Computed values

According to rev-vdW-DF2, Zr(CH3)2Cp adsorbed on Al-terminated D023-ZrAl3(110) has a d(Zr_ads–Al_surf), shortest of 2.90 Å, a d(C_ads–Al_surf), shortest of 2.11 Å, a longest intra-adsorbate Zr-C bond length of 2.65 Å and a maximum C-C bond length within the adsorbate of 1.43 Å.